Calculated properties

1. 3R-molybdenum(IV) sulfide [R3m, #160], Cr_i center: DD-RSH-CAM shortest Cr–S separation, defect charge +2 2.41 Å, shortest Cr–S separation, defect charge +1 2.41 Å, shortest Cr–S separation, defect charge 0 2.42 Å